DFT results

Formula & Space group & Method & Formation energy [eV per atom] \\
\hline
HfAuIn & P4/nmm & r2SCAN meta-GGA & -0.4 \\